- Hf6MnZn5 (space group Immm), (001) face, film thickness 13.7 Å: r2SCAN mean nearest-neighbor separation 2.751 Å, film thickness (nucleus to nucleus) 12.14 Å, shortest interatomic contact 2.637 Å
- AgAuAl2O4 (space group P-6m2), (11-20) face, film thickness 5.8 Å: r2SCAN mean nearest-neighbor separation 1.865 Å, film thickness (nucleus to nucleus) 4.610 Å, shortest interatomic contact 1.759 Å
- SrPtZn (space group Pnma), (010) face, film thickness 6.7 Å: r2SCAN mean nearest-neighbor separation 2.741 Å, film thickness (nucleus to nucleus) 4.495 Å, shortest interatomic contact 2.533 Å
- Pt3Si (space group Pnma), (100) surface, 8.3 Å film: r2SCAN mean nearest-neighbor separation 2.352 Å, film thickness (nucleus to nucleus) 7.187 Å, shortest interatomic contact 2.273 Å
- NiAgIn2 (space group Imm2), (010) face, film thickness 10.8 Å: r2SCAN mean nearest-neighbor separation 2.638 Å, film thickness (nucleus to nucleus) 9.016 Å, shortest interatomic contact 2.565 Å
- CaIn2Bi2 (space group P6_3/mmc), (10-10) face, film thickness 8.0 Å: r2SCAN mean nearest-neighbor separation 3.094 Å, film thickness (nucleus to nucleus) 8.504 Å, shortest interatomic contact 2.953 Å
- CuGeAsS (space group R3m), (11-20) face, film thickness 3.8 Å: r2SCAN mean nearest-neighbor separation 2.238 Å, film thickness (nucleus to nucleus) 2.346 Å, shortest interatomic contact 2.202 Å
- SrCa2N2 (space group P-3m1), (11-20) face, film thickness 5.9 Å: HSE06 mean nearest-neighbor separation 2.357 Å, film thickness (nucleus to nucleus) 4.218 Å, shortest interatomic contact 2.240 Å
- D019 WIr3 (space group P6_3/mmc), (10-10) face, film thickness 4.8 Å: r2SCAN mean nearest-neighbor separation 2.629 Å, film thickness (nucleus to nucleus) 2.989 Å, shortest interatomic contact 2.613 Å
- Sc2HfIr2 (space group P-3m1), (11-20) surface, 4.5 Å film: r2SCAN mean nearest-neighbor separation 2.561 Å, film thickness (nucleus to nucleus) 2.288 Å, shortest interatomic contact 2.517 Å
- B4P2AsSb (space group Cm), (010) face, film thickness 5.0 Å: HSE06 mean nearest-neighbor separation 1.932 Å, film thickness (nucleus to nucleus) 4.022 Å, shortest interatomic contact 1.711 Å
- Mg5In (space group Amm2), (100) face, film thickness 6.5 Å: r2SCAN mean nearest-neighbor separation 3.023 Å, film thickness (nucleus to nucleus) 4.885 Å, shortest interatomic contact 2.973 Å
- Mo2Pd3, (001)-cut slab, ~10 Å slab cut parallel to {100} of the cubic parent structure, with Ag occupying the outermost Pd sites: PBEsol mean nearest-neighbor separation 2.717 Å, separation of the outermost nuclei along the surface normal 8.290 Å, distance from a substituted site to the nearest host atom in the film 2.860 Å
- YPd3Au4 (space group Immm), (100) face, film thickness 9.9 Å: r2SCAN mean nearest-neighbor separation 2.821 Å, film thickness (nucleus to nucleus) 8.074 Å, shortest interatomic contact 2.774 Å
- CsVSSe2 (space group P-1), (010) surface, 13.1 Å film: r2SCAN mean nearest-neighbor separation 2.536 Å, film thickness (nucleus to nucleus) 12.17 Å, shortest interatomic contact 2.197 Å
- Ir3Si, (101) film, about 11 Å thick, with Rh for the outermost Ir: PBEsol mean nearest-neighbor separation 2.432 Å, separation of the outermost nuclei along the surface normal 9.096 Å, distance from a substituted site to the nearest host atom in the film 2.388 Å
- MoPt6Ni5, (001) film, about 11 Å thick ({110} on the underlying tetragonal axes), with Fe for the outermost Ni: PBEsol mean nearest-neighbor separation 2.604 Å, separation of the outermost nuclei along the surface normal 9.503 Å, distance from a substituted site to the nearest host atom in the film 2.588 Å
- MgIrGe (space group P4/nmm), (001) face, film thickness 12.3 Å: r2SCAN mean nearest-neighbor separation 2.603 Å, film thickness (nucleus to nucleus) 9.719 Å, shortest interatomic contact 2.528 Å
- Fe2Pt3Ni (space group P4/mmm), (110) face, film thickness 5.7 Å: r2SCAN mean nearest-neighbor separation 2.605 Å, film thickness (nucleus to nucleus) 3.808 Å, shortest interatomic contact 2.558 Å
- AgCdGaTe3 (space group Cm), (010) face, film thickness 4.4 Å: HSE06 mean nearest-neighbor separation 2.620 Å, film thickness (nucleus to nucleus) 2.922 Å, shortest interatomic contact 2.538 Å
- TaCrGe, (10-10)-cut slab, film thickness ~12 Å, plane indexed on the ordered lattice, Nb replacing the outermost Ta atoms: PBEsol mean nearest-neighbor separation 2.490 Å, separation of the outermost nuclei along the surface normal 10.19 Å, distance from a substituted site to the nearest host atom in the film 2.579 Å
- Ag2SnSe3 (space group Imm2), (010) surface, 6.3 Å film: r2SCAN mean nearest-neighbor separation 2.544 Å, film thickness (nucleus to nucleus) 4.428 Å, shortest interatomic contact 2.498 Å
- Ti3RuPd4 (space group P4/mmm), (110) face, film thickness 9.0 Å: r2SCAN mean nearest-neighbor separation 2.575 Å, film thickness (nucleus to nucleus) 6.720 Å, shortest interatomic contact 2.503 Å
- Mg2Pd2Ag9Au3 (space group Amm2): r2SCAN (remark: doubtful: the k-mesh, or the interpolation on it, may be too coarse) mean nearest-neighbor separation 2.849 Å, cell length a 5.704 Å, b lattice parameter 5.699 Å, lattice parameter c 16.72 Å